DFT results

vdW-DF2 gives PtS2Cl2 (C2/m) (remark: doubtful: it includes the strain energy of another functional's geometry) a ΔEf of -0.44 eV per atom. PBEsol+D3 gives In4AlGaP2Bi4 (C222) (remark: doubtful: it includes the strain energy of another functional's geometry) a ΔEf of 0.02 eV per atom. hybrid DFT (HSE06) predicts that Au2GaTe3 (Cc) (remark: doubtful: it includes the strain energy of another functional's geometry) has a ΔEf of -0.21 eV per atom. DFT (PBEsol) gives InPd4Bi2Sb (Imm2) a ΔEf of -0.38 eV per atom. MS-B86bl gives MoPt2SeS4Te (P1) (remark: doubtful: it includes the strain energy of another functional's geometry) a ΔEf of -0.22 eV per atom. hybrid DFT (HSE06) gives Ir2Sb2TeS (P21) a ΔEf of -0.59 eV per atom. r2SCAN+rVV10 predicts that Ni3AuSn6 (R-3m) has a ΔEf of -0.20 eV per atom. hybrid DFT (HSE06) predicts that Ti5Ru4Cu (P4/m) (remark: doubtful: it includes the strain energy of another functional's geometry) has a ΔEf of -0.78 eV per atom. GAM predicts that monoclinic LaVO4 has a ΔEf of -2.67 eV per atom. PET-OMat-S (machine-learned potential) predicts that Nb2CuAl3 (P63/mmc) has a ΔEf of -0.39 eV per atom. MACE-MPA-0 (machine-learned potential) predicts that Ca2ScPd4Ge3 (P-4m2) has a ΔEf of -0.78 eV per atom. PET-OMAD-S (machine-learned potential) gives SnGe2Si5 (P-42m) a ΔEf of 0.07 eV per atom. optB88-vdW predicts that InAl2Ga3Te3Se3 (Cm) (remark: doubtful: it includes the strain energy of another functional's geometry) has a ΔEf of -0.53 eV per atom. DFT (LDA) predicts that SrAl2Ge2O8 (P-3) (remark: doubtful: it includes the strain energy of another functional's geometry) has a ΔEf of -2.67 eV per atom. DFT (r2SCAN) gives AsSeCl (C2/m) (remark: doubtful: it includes the strain energy of another functional's geometry) a ΔEf of -0.40 eV per atom. DFT (LDA) gives W2Mo4C5Si (P3m1) (remark: doubtful: it includes the strain energy of another functional's geometry) a ΔEf of -0.20 eV per atom. vdW-DF-C09 gives ZrTa2MoS8 (Pmm2) (remark: doubtful: it includes the strain energy of another functional's geometry) a ΔEf of -1.41 eV per atom. DFT (r2SCAN) gives SrCu2AsSb (P4/nmm) a ΔEf of -0.56 eV per atom. DFT (PBEsol) predicts that Zr2Al2Si2C5 (R-3m) has a ΔEf of -0.35 eV per atom. DFT (PBEsol) gives Ba2InTe4 (P21/m) a ΔEf of -1.12 eV per atom. r2SCAN+D3(BJ) predicts that Sc3As2S (P-3m1) has a ΔEf of -1.87 eV per atom. r2SCAN+D3(BJ) predicts that Sb2SeTe2 (P2/m) has a ΔEf of -0.16 eV per atom. DFT (LDA) predicts that a 2D slab of As2SSe2 (R-3m) (1 layer) (remark: doubtful: it includes the strain energy of another functional's geometry) has a ΔEf of -0.14 eV per atom. DFT (PBEsol) gives InSnSb (R3m) a ΔEf of 0.00 eV per atom.